{"formula": "Al6NiCuNb4", "sg": "P2/m", "xc": "SOGGA", "remark": "doubtful: it includes the strain energy of another functional's geometry", "energy relative to the composition-weighted average of Nb2CuAl3 and Nb2NiAl3 in their R-3m forms [meV atom⁻¹]": 0.842}